{"compound": "C on O's site near the interface of amorphous Al2O3 on bixbyite In2O3(001)", "system": "6.2 Å into the bixbyite In2O3 from interface 1", "method": "HISS", "remark": "one site in one model; a nearby site is lower; a lower state of another sort isn't counted; includes a wider rearrangement of the stack; an unsure charge correction; its depth differs with its charge; the same calculation in HSE06 missed its lab check", "charge-transition level (+6/+4) above the valence band edge of bixbyite In2O3 [eV]": 2.95}